* bare Ru(10-10) surface, reaction MoO2Cl2 → MoO2Cl* + Cl* at a full inhibitor layer of aniline (bound by aniline → C6H6N* + ½ H2; 3.3 per nm²), less one molecule per cell,, A = 0.92 nm², P = 10 Pa: transition-state theory on r²SCAN+rVV10 (remark: not checked against measurements; from a constrained structure, not a true saddle; r2SCAN+rVV10's magnetism here may be an artefact; the product can fall back, so it assumes a further step that takes 1 s; with estimated vibrations) base-10 logarithm of the per-site net rate in s⁻¹ at 250 °C, assuming no competing reactions -4.8, base-10 logarithm of the per-site net rate in s⁻¹ at 400 °C, assuming no competing reactions -3.7, base-10 logarithm of the per-site net rate in s⁻¹ at 550 °C, assuming no competing reactions -3.1
* amorphous HfO2 with 6.7 OH/nm², reaction O-[C3H9Si]* + HfI4 → O-HfI3* + [C3H9Si]I at a full inhibitor layer of (dimethylamino)trimethylsilane (bound by SiMe3(NMe2) + H* → SiC3H9* + C2H7N; 2.5 per nm²), A = 1.19 nm², P = 10 Pa: transition-state theory on ωB97M-V//r²SCAN+rVV10 (remark: not checked against measurements; one patch of a glass that a learned potential made; with estimated vibrations) base-10 logarithm of the per-site net rate in s⁻¹ at 150 °C, assuming no competing reactions -15.1, base-10 logarithm of the per-site net rate in s⁻¹ at 250 °C, assuming no competing reactions -10.1, base-10 logarithm of the per-site net rate in s⁻¹ at 350 °C, assuming no competing reactions -8.6
* bare (100) face of TiN, reaction C4H10N* → C4H9N + H* at a full inhibitor layer of butylamine (bound by BuNH2 → C4H10N* + ½ H2; 5.6 per nm²), slab cell with a surface area of 1.78 nm²: r²SCAN+rVV10 QTAIM charge of the reacting C atom at the transition state 0.68 e, QTAIM charge of the reacting N atom at the transition state -1.31 e, QTAIM charge of the reacting H atom at the transition state -0.44 e
* hydroxylated (0001) face of hexagonal La2O3 at an areal OH density of 10.0 nm⁻², reaction Ru(tmm)(CO)3 → RuC7H6O3* (in which the surface's O-H bond parts; Ru(tmm)(CO)3 = tricarbonyl(trimethylenemethane)ruthenium), slab cell with a surface area of 1.20 nm²: r²SCAN+rVV10 (remark: the slab has a lower form; the surface has many forms, and lower ones may exist) length of the new C-O bond in the product 1.33 Å
* bare Cu(100) surface, reaction [C4H9S]* + Hf(NMe2)4 → NMe2* + [C4H9S]Hf(NMe2)3* (Hf(NMe2)4 = tetrakis(dimethylamido)hafnium) at a full inhibitor layer of butanethiol (bound by BuSH → C4H9S* + ½ H2; 5.9 per nm²), A = 1.01 nm², P = 10 Pa: transition-state theory on optB88-vdW//r²SCAN+rVV10 (remark: not checked against measurements; a higher saddle may lie on the way; a product has no bond to the surface, and might desorb; a surface atom is drawn up, over an unknown barrier; an inhibitor lifts off the surface, over an unknown barrier; from a constrained structure, not a true saddle; includes a rearrangement of the surface; the top may be a constrained point on the way into the layer; with estimated vibrations) log10(k_rev/s⁻¹) at 250 °C 7.9
* bare Mo(110), reaction C2H5O* → C2H4O + H* at a full inhibitor layer of ethanol (bound by EtOH → C2H5O* + ½ H2; 5.9 per nm²), 1.54 nm² cell: transition-state theory on rev-vdW-DF2//r²SCAN+rVV10 (remark: r2SCAN+rVV10 missed its lab check on layers' densities and losses; the initial surface has a lower form; the loss may only thin the layer; with estimated vibrations) base-10 logarithm of the per-site net rate in s⁻¹ at 150 °C, assuming no competing reactions -0.8, base-10 logarithm of the per-site net rate in s⁻¹ at 250 °C, assuming no competing reactions 2.6, base-10 logarithm of the per-site net rate in s⁻¹ at 350 °C, assuming no competing reactions 4.9, base-10 logarithm of the per-site net rate in s⁻¹ at 450 °C, assuming no competing reactions 6.5
* bare W(110) surface, dimethylbis(methylcyclopentadienyl)hafnium adsorbed on a full inhibitor layer of acetylacetone (enol) (bound by Hacac → C5H7O2* + ½ H2; 2.7 per nm²), slab cell with a surface area of 1.48 nm²: rev-vdW-DF2//r²SCAN+rVV10 (remark: not checked against measurements) non-dissociative adsorption energy (negative if bound) -0.59 eV
* hydroxylated SiO2(101) in the α-cristobalite phase with 4.9 single (Q³) silanol sites per nm², reaction O-[C3H9Si]* + HfCl4 → O-HfCl3* + [C3H9Si]Cl at a full inhibitor layer of (dimethylamino)trimethylsilane (bound by SiMe3(NMe2) + H* → SiC3H9* + C2H7N; 2.5 per nm²), slab cell with a surface area of 1.63 nm²: r²SCAN+rVV10 d(Si–Cl) of the reacting pair at the TS 3.42 Å, d(Hf–O) of the reacting pair at the TS 2.16 Å, d(Si–O) of the reacting pair at the TS 2.46 Å, d(Hf–Cl) of the reacting pair at the TS 2.49 Å